formula	symmetry	case	functional	shortest Sc–O separation, defect charge 0 [angstrom]	Δr(Sc) from the lattice site, q = 0 [angstrom]	shortest Sc–O separation, defect charge -1 [angstrom]	Δr(Sc) from the lattice site, q = -1 [angstrom]	shortest Sc–O separation, defect charge -2 [angstrom]	Δr(Sc) from the lattice site, q = -2 [angstrom]
B-Nb<sub>2</sub>O<sub>5</sub>	C2/c	Sc<sub>Nb</sub>	DD-RSH-CAM	1.96	0.22	2.02	0.20	1.97	0.07